Within DFT (PBEsol), HfMn2As2 in I4/mmm, no. 139 (+0.5% biaxial strain in the (110) plane) is found to have a calculated bandgap energy of 0.00 eV.
Within GW (G0W0@r2SCAN), ordered Hf0.5Zr0.5Mo2O8 in C2, no. 5 (+1% biaxial strain in the (001) plane) is found to have a calculated bandgap energy of 4.56 eV.
barium ruthenate in P21/m, no. 11 (on the lattice of SrRuO3) was studied in rSCAN, where its calculated bandgap energy equals 0.76 eV.
Sr2LuBiO6 in C2/m, no. 12 (+1.6% biaxial strain in the (010) plane) was studied in RS-DDH, where its calculated bandgap energy equals 3.88 eV.
Within PBEsol+DMFT, Fe2Se3 in R-3 is found to have a calculated bandgap energy of 0.00 eV.
ZrTiIr in Imma, no. 74 was studied in r2SCAN meta-GGA, where its calculated bandgap energy equals 0.00 eV.
Within HSE06 hybrid DFT, Os2B3 in P63/mmc, no. 194 is found to have a calculated bandgap energy of 0.00 eV.
TiMoCu4Ag2 in P-4m2 was studied in HISS, where its calculated bandgap energy equals 0.00 eV.
Within r2SCAN meta-GGA, TaHf2P3 in Immm, no. 71 (at 3 GPa) is found to have a calculated bandgap energy of 0.00 eV.
Within HISS, D019 V3Sn is found to have a calculated bandgap energy of 0.00 eV. In the lab, V3Sn (A15, Pm-3n) shows a band gap of 0 eV (a metal, no gap).
Ag3ClI2 in Imm2, no. 44 was studied in HSE06 hybrid DFT, where its calculated bandgap energy equals 2.40 eV.
BeMnO2 in I-42d was studied in DD-r2SCANH (remark: not the ground state), where its calculated bandgap energy equals 3.71 eV.
ordered Al0.75Ga0.25O in C2, no. 5 (+1% biaxial strain in the (001) plane) was studied in HSE06 hybrid DFT, where its calculated bandgap energy equals 3.33 eV.
Within HSE06 hybrid DFT, Al5P2Bi3 in Imm2, no. 44 is found to have a calculated bandgap energy of 0.52 eV.
Within HSE06 hybrid DFT, zinc telluride in F-43m, no. 216 (+2.25% shear strain between [110] and [001]) is found to have a calculated bandgap energy of 2.07 eV. Measurements on unstrained ZnTe (F-43m) find a band gap of 2.26 eV (bulk).
PtS2Cl6 in P-1, no. 2 was studied in HSE06+D3(BJ), where its calculated bandgap energy equals 3.12 eV.
Co3Ni3Ge2Si4 in Pm, no. 6 was studied in MS2, where its calculated bandgap energy equals 0.00 eV.
Within HSE06 hybrid DFT, NaSrCoH6 in F-43m, no. 216 is found to have a calculated bandgap energy of 4.48 eV.
WO3 in Pm-3m was studied in HSE06 hybrid DFT, where its calculated bandgap energy equals 1.69 eV. Experiment gives WO3 (P21/c) a band gap of 2.6 eV (n-type).
InGa3N3Sb in Cm, no. 8 (-1.2% biaxial strain in the (001) plane) was studied in r2SCAN meta-GGA, where its calculated bandgap energy equals 0.00 eV.
Within TM, SnPt4S10 in C2/m, no. 12 is found to have a calculated bandgap energy of 1.00 eV.
Within HSE06 hybrid DFT, Y2SnGeO7 in Cm, no. 8 is found to have a calculated bandgap energy of 5.29 eV.
Within GW (G0W0@r2SCAN), SrMg3PbN4 in P-1, no. 2 (P1 order with 27% unlike pairs) (remark: doubtful: a label or description may not fit the structure that was computed) is found to have a calculated bandgap energy of 1.34 eV.
Within PBEsol+DMFT, SnMoO4 in I41md, no. 109 is found to have a calculated bandgap energy of 0.00 eV.
CuGePS in R3m, no. 160 (+1.5% shear strain between [0001] and [1-100]) was studied in HSE06 hybrid DFT, where its calculated bandgap energy equals 0.64 eV.
Within DD-r2SCANH, Rn in Fm-3m, no. 225 (started as fcc) is found to have a calculated bandgap energy of 8.28 eV.
Within DFT-LDA, Ru7Rh in P-6m2, no. 187 is found to have a calculated bandgap energy of 0.00 eV.
Sr2CrTaO6 in Fm-3m (spins alternating (001) planes) was studied in r2SCAN meta-GGA, where its calculated bandgap energy equals 2.07 eV.
Within HSE06 hybrid DFT, ordered Ga0.25In0.25Al0.5N in C2/m, no. 12 is found to have a calculated bandgap energy of 3.42 eV.
bismuth telluride in P21/m, no. 11 was studied in HSE06 hybrid DFT, where its calculated bandgap energy equals 1.33 eV. When Bi2Te3 (R-3m) is measured, the band gap is 0.15 eV (0 K).
Within r2SCAN meta-GGA, Zr4InBi in Cmmm is found to have a calculated bandgap energy of 0.00 eV.
Within HSE06 hybrid DFT, BeHgGe2P4 in C2, no. 5 is found to have a calculated bandgap energy of 1.64 eV.